Simulation summary

Compound  Space group  Case  Functional  Result
CsYIn2Cl6  R3  neutral In vacancy (site 1 of 2), 30-atom cell, from the pure elements  GGA-PBEsol  formation energy 0.88 eV
Pb3Ti2SnO9  #8  -  LAK  ΔE_f -2.33 eV per atom
Ca2PdCu4Ge3  P-4m2  neutral Ge vacancy (5-fold site), 30-atom cell  HSE  DOS near E_F (about ±0.4 eV) 0.332 states/eV per atom
GaAl4PAs4  #44  -  GGA-PBEsol  B_0 74 GPa